Simulation summary

[DD-PBE0 on HSE06 geometries] diamond (carbon), nitrogen–sulfur defect pair (N_C–S_C), charge +2, spin 1/2, about C3v symmetry, nucleus: C with 1 N at 1.49 Å and 3 C at 1.52 to 1.56 Å, 1.49 Å from the atom with the most spin, mean of 3 alike: carbon-13 contact hyperfine coupling = -5.32 MHz, axial component b of the carbon-13 hyperfine tensor (A∥ = a + 2b) = 1.10 MHz, net spin within the atom's Voronoi cell = -0.004 electrons